Task: estimate the HSE result for beta-Zn2V2O7 (space group C2/m).
Answer: calculated direct band gap 4.26 eV, calculated density 4.13 g/cm^3 and energy relative to the most stable decomposition products 34 meV atom⁻¹

Task: estimate the HSE result for Cs2LiPSe4 (space group Fddd).
Answer: calculated direct band gap 2.73 eV and calculated Eg (with SOC) 2.73 eV